compound	space group	method	result
Ta2VRh	Ama2	DFT-r2SCAN	nearest neighbours (Ta–V) 2.49 Å; nearest neighbours (Ta–Ta) 2.54 Å; nearest neighbours (Ta–Rh) 2.77 Å
Pd$_9$PtGa$_2$ intermetallic	P4/mmm	DFT-r2SCAN	nearest neighbours (Pd–Ga) 2.70 Å; nearest neighbours (Pd–Pd) 2.71 Å; nearest neighbours (Pd–Pt) 2.77 Å
SrPt$_4$In intermetallic	F$\bar{4}$3m	DFT-r2SCAN	nearest neighbours (Pt–Pt) 2.70 Å; nearest neighbours (Pt–In) 3.18 Å; nearest neighbours (Sr–Pt) 3.19 Å
calcium telluride CaTe$_2$	I4/mcm	r2SCAN+rVV10	nearest neighbours (Te–Te) 2.79 Å; nearest neighbours (Ca–Te) 3.29 Å
BaPdRhO6	#149	DFT-r2SCAN	nearest neighbours (Rh–O) 1.93 Å; nearest neighbours (Pd–O) 1.98 Å; nearest neighbours (Ba–O) 2.66 Å
Pd$_4$GaSn$_2$ intermetallic	P1	DFT-r2SCAN	nearest neighbours (Pd–Ga) 2.46 Å; nearest neighbours (Pd–Sn) 2.65 Å
Cs$_5$ISe$_2$	I4/mcm	r2SCAN+rVV10	nearest neighbours (Cs–Se) 3.42 Å; nearest neighbours (Cs–I) 3.76 Å
Cl$_2$Cu$_2$HgI$_2$	P2	r2SCAN+rVV10	nearest neighbours (Cu–Cl) 2.29 Å; nearest neighbours (Cu–I) 2.60 Å; nearest neighbours (Hg–I) 2.72 Å
La$_2$MgRh$_4$Ga$_3$ intermetallic	P$\bar{4}$m2	DFT-r2SCAN	nearest neighbours (Rh–Ga) 2.48 Å; nearest neighbours (Mg–Rh) 2.58 Å; nearest neighbours (La–Rh) 3.25 Å
calcium vanadium manganese phosphide CaVMnP$_2$	I$\bar{4}$m2	DFT-r2SCAN	nearest neighbours (Mn–P) 2.39 Å; nearest neighbours (V–P) 2.39 Å; nearest neighbours (Ca–P) 3.14 Å
RhIr2Zn	C2/m	DFT-r2SCAN	nearest neighbours (Ir–Zn) 2.68 Å; nearest neighbours (Rh–Ir) 2.68 Å
(C$_4$H$_{10}$O$_2$N)Cl·H$_2$O	P1	r2SCAN+rVV10	nearest neighbours (H–O) 0.98 Å; nearest neighbours (H–N) 1.03 Å; nearest neighbours (C–H) 1.08 Å; nearest neighbours (C–O) 1.21 Å; nearest neighbours (H–Cl) 2.16 Å
titanium iron germanide TiFeGe	I4/mmm	DFT-r2SCAN	nearest neighbours (Fe–Ge) 2.54 Å; nearest neighbours (Ti–Ge) 2.60 Å
strontium lead hafnium oxide SrPbHf$_2$O$_6$	Imm2	DFT-r2SCAN	nearest neighbours (Hf–O) 2.08 Å; nearest neighbours (Sr–O) 2.50 Å; nearest neighbours (Pb–O) 2.59 Å
barium calcium nickel fluoride BaCaNiF$_7$	P2$_1$/c	r2SCAN+U	nearest neighbours (Ni–F) 1.84 Å; nearest neighbours (Ca–F) 2.20 Å; nearest neighbours (Ba–F) 2.59 Å
6H-B Ba$_3$NiO$_9$Sb$_2$	-	r2SCAN+U	nearest neighbours (Sb–O) 1.94 Å; nearest neighbours (Ni–O) 2.04 Å; nearest neighbours (Ba–O) 2.77 Å